DFT results

crystal & symmetry & system & functional & remark & result \\
\hline
Pd6Mg2B (palladium magnesium boride) & #225 & - & PBEsol & - & density of states within about 0.2 eV of the Fermi level 0.391 states/eV per atom; shear modulus (Hill average) 57.65 GPa; Young's modulus (Hill average) 154.4 GPa; elastic constant C11 215.7 GPa; elastic constant C12 131.9 GPa; elastic constant C44 71.39 GPa \\
Zr-Pd-In compound Zr3Pd4In2 & #164 & at 3 gigapascals & HISS & - & density of states within about 0.2 eV of the Fermi level 0.342 states/eV per atom \\
cobalt digermanide & #136 & - & PBEsol & - & density of states within about 0.2 eV of the Fermi level 0.494 states/eV per atom; shear modulus (Hill average) 53.45 GPa; Young's modulus (Hill average) 140.1 GPa; energy relative to the I4/mcm structure 85.45 meV/atom; Poisson's ratio (Hill average) 0.310 \\
Hf-Co-Pt compound Hf2Co2Pt & #127 & - & AM05 & - & density of states within about 0.2 eV of the Fermi level 1.021 states/eV per atom; spin polarisation near the Fermi level 2.85 %; largest spin moment on one atom 0.255 μB \\
Pt-Ag-Cu compound Pt3AgCu4 & #25 & -1% [010] uniaxial strain & r2SCAN+D3(BJ)-ATM & - & density of states within about 0.2 eV of the Fermi level 0.446 states/eV per atom; energy relative to the unstrained cell 0.256 meV/atom; uniaxial stress, positive in tension -0.655 GPa \\
TiZrCoSi2 (titanium zirconium cobalt silicide) & #12 & - & PBEsol & - & density of states within about 0.2 eV of the Fermi level 0.718 states/eV per atom \\
V-Pt compound VPt & #129 & with the lattice vectors of VNi & LDA+SOC & - & density of states within about 0.2 eV of the Fermi level 0.767 states/eV per atom \\
Cd2Pd6B (cadmium palladium boride) & #225 & - & mBEEF & - & density of states within about 0.2 eV of the Fermi level 0.299 states/eV per atom \\
Ti2Te & Cmcm & - & r2SCAN & - & density of states within about 0.2 eV of the Fermi level 0.681 states/eV per atom \\
Ti-Co-Rh compound Ti4CoRh & #123 & - & r2SCAN & - & density of states within about 0.2 eV of the Fermi level 0.625 states/eV per atom; shear modulus (Hill average) 81.00 GPa; Young's modulus (Hill average) 209.1 GPa; elastic constant C11 287.6 GPa; elastic constant C12 107.9 GPa; elastic constant C13 117.8 GPa \\
cobalt(III) selenide & #11 & - & r2SCAN & - & density of states within about 0.2 eV of the Fermi level 0.364 states/eV per atom \\
Sc-Ni-Ga compound ScNi2Ga7 & #139 & - & vdW-DF3-opt1 & - & density of states within about 0.2 eV of the Fermi level 0.288 states/eV per atom \\
Y-Li-In compound Y5LiIn4 & #123 & at 1 gigapascals & PBEsol & - & density of states within about 0.2 eV of the Fermi level 0.675 states/eV per atom \\
HgPb2Se3SnTe & #6 & - & PBEsol & - & density of states within about 0.2 eV of the Fermi level 0.162 states/eV per atom \\
Cr-Ir compound Cr2Ir & #63 & - & optB88-vdW & doubtful: the average over energy may be far from the value at the Fermi level itself, and can even change the other way & density of states within about 0.2 eV of the Fermi level 1.124 states/eV per atom \\
orthorhombic palladium monosilicide & - & at 3 gigapascals & LDA & - & density of states within about 0.2 eV of the Fermi level 0.227 states/eV per atom \\
aluminum diboride & #191 & - & optB86b-vdW & - & density of states within about 0.2 eV of the Fermi level 0.125 states/eV per atom \\
Ti-Mo-Co compound TiMoCo6 & #187 & -3% biaxial (0001) strain at constant perpendicular cell length & PBEsol & - & density of states within about 0.2 eV of the Fermi level 0.834 states/eV per atom; energy relative to the unstrained cell 46.01 meV/atom; mean in-plane stress, positive in tension -23.22 GPa \\
Co2PtTiSi2 (cobalt platinum titanium silicide) & #115 & - & r2SCAN & - & density of states within about 0.2 eV of the Fermi level 0.961 states/eV per atom \\
rock-salt gallium telluride & - & at 4 gigapascals & r2SCAN & - & density of states within about 0.2 eV of the Fermi level 0.357 states/eV per atom; mean Fermi velocity 12.42 10⁵ m/s \\
ditungsten boride & #140 & [001], [100] shear strain component = +5.4% & r2SCAN & - & density of states within about 0.2 eV of the Fermi level 0.501 states/eV per atom; energy relative to the unstrained cell 18.57 meV/atom; shear stress 9.001 GPa \\
Au-Ag-Sn compound AuAg2Sn4 & #12 & - & vdW-DF2 & - & density of states within about 0.2 eV of the Fermi level 0.391 states/eV per atom \\
TiCo3B2 (titanium cobalt boride) & #191 & - & TASK & - & density of states within about 0.2 eV of the Fermi level 0.441 states/eV per atom; spin polarisation near the Fermi level 19.19 %; largest spin moment on one atom 0.451 μB \\
W-Ni-Co-Cu compound WNiCoCu & #216 & - & WC & doubtful & density of states within about 0.2 eV of the Fermi level 0.958 states/eV per atom; largest spin moment on one atom 0.678 μB \\